When La2Sb (I4/mmm) (under biaxial strain of +2% in the (001) plane, other dimensions fixed) is calculated with BLYP, the electronic DOS in a window of about ±0.2 eV centered on the Fermi energy is 1.470 states/eV per atom. When In2Al2O3S3 (R3) is calculated with PBE, the electronic DOS in a window of about ±0.2 eV centered on the Fermi energy is 0.158 states/eV per atom.